* LiBaBS$_3$ (P2$_1$/c, monoclinic): DFT (r2SCAN) electron effective mass m$_n$* (density of states) 0.81 mₑ, effective DOS N$_c$ (T = 300 K) 1.8e+19 cm^-3, energy separation to the next conduction band 0.29 eV, m$_h$ 1.2 mₑ, m*$_{DOS}$,h 1.7 mₑ, valence-band effective DOS at room temperature 5.4e+19 cm^-3